Simulation summary

r2SCAN meta-GGA gives Mg₃Ba₂ in Fdd2 a density of states at the Fermi energy of 0.91 per eV per atom.
r2SCAN meta-GGA gives Co₃Sc₄ in R-3m a density of states at the Fermi energy of 0.35 per eV per atom.
r2SCAN meta-GGA gives Sr2MgZn3Ga4 in P-4m2 a density of states at the Fermi energy of 0.40 per eV per atom.
r2SCAN meta-GGA predicts that ZnNi₂Ti in Fm-3m has a density of states at the Fermi energy of 0.66 per eV per atom.
r2SCAN meta-GGA predicts that InRu₂CoSc₄ in R-3m has a density of states at the Fermi energy of 0.50 per eV per atom.
r2SCAN meta-GGA predicts that Ir₆RhCr₅ in Immm has a density of states at the Fermi energy of 0.82 per eV per atom.
r2SCAN meta-GGA gives Pd2InSe3 in P-3m1 a density of states at the Fermi energy of 0.39 per eV per atom.
r2SCAN meta-GGA gives Ni₂SrBaAs₄ in Amm2 a density of states at the Fermi energy of 0.35 per eV per atom.
r2SCAN meta-GGA gives La2Ir4AuSb3 in P-4m2 a density of states at the Fermi energy of 0.31 per eV per atom.
r2SCAN meta-GGA predicts that Ga₄AgCu₃Sr₂ in P-4m2 has a density of states at the Fermi energy of 0.46 per eV per atom.
r2SCAN meta-GGA predicts that Ga₆Cu₃Ca₂ in P-62m has a density of states at the Fermi energy of 0.31 per eV per atom.
r2SCAN meta-GGA gives HfTi5C5 in C2/m a density of states at the Fermi energy of 0.34 per eV per atom.
r2SCAN+rVV10 predicts that AuPd₄Te₈ in R-3m has a density of states at the Fermi energy of 0.48 per eV per atom.
r2SCAN+rVV10 gives La₆Ge₂BiTe₃ in C2/m a density of states at the Fermi energy of 0.24 per eV per atom.
r2SCAN meta-GGA gives ordered Ni₂Ga₀.₅Al₀.₅ in C2/m a density of states at the Fermi energy of 0.55 per eV per atom.
r2SCAN meta-GGA predicts that Ni₇Mn₃Ge₂ in I4/mmm has a density of states at the Fermi energy of 0.42 per eV per atom.
r2SCAN meta-GGA predicts that ZnAgCu in Imm2 has a density of states at the Fermi energy of 0.25 per eV per atom.
r2SCAN meta-GGA predicts that ordered Ba₀.₄Sr₀.₄Ca₀.₂ in Immm has a density of states at the Fermi energy of 0.48 per eV per atom.
r2SCAN meta-GGA gives Al₉Pt₄Y₁₁ in Cmmm a density of states at the Fermi energy of 0.44 per eV per atom.
r2SCAN+rVV10 predicts that La8GeP5 in I-4 has a density of states at the Fermi energy of 0.95 per eV per atom.
r2SCAN meta-GGA predicts that NiMn₄Hf₅ in P4/mmm has a density of states at the Fermi energy of 0.64 per eV per atom.
r2SCAN meta-GGA gives Zn₉Ti₂Hf in R-3m a density of states at the Fermi energy of 0.37 per eV per atom.
r2SCAN+rVV10 predicts that Y₄CBiSb in Cmcm has a density of states at the Fermi energy of 0.72 per eV per atom.
r2SCAN+U gives BaFe₂IrO₈ in C2/m a density of states at the Fermi energy of 0.070 per eV per atom.
r2SCAN meta-GGA predicts that Zn₄ScY₃ in R-3m has a density of states at the Fermi energy of 0.89 per eV per atom.
r2SCAN+rVV10 gives YTeSe in Immm a density of states at the Fermi energy of 0.17 per eV per atom.
r2SCAN meta-GGA predicts that Ir₁₂Ba₇B₁₂ in R-3m has a density of states at the Fermi energy of 0.24 per eV per atom.
r2SCAN meta-GGA predicts that ZnTi₆Se₂ in P-62m has a density of states at the Fermi energy of 0.39 per eV per atom.
r2SCAN+rVV10 gives Ag2MnAsSe4 in I-4 a density of states at the Fermi energy of 0.076 per eV per atom.
r2SCAN meta-GGA gives InCu₄Ti in F-43m a density of states at the Fermi energy of 0.54 per eV per atom.
r2SCAN meta-GGA predicts that YSrSi₃ in Cmcm has a density of states at the Fermi energy of 0.51 per eV per atom.
r2SCAN meta-GGA gives Mg3NiSi3 in C2/m a density of states at the Fermi energy of 0.29 per eV per atom.